Task: estimate the RPBE result for Sn3C2Ge (space group I-4m2) (-0.75% uniaxial strain along [110]).
Answer: mean atomic volume 21.3 Å³/atom

Q: What does GGA-PBE give for Ta2O5 (space group Cmmm) (+1.5% uniaxial strain along [001])?
A: The energy difference ΔE with respect to the unstrained lattice is 6.231 meV per atom and the stress along the uniaxial loading direction (positive for tension) is 9.802 GPa.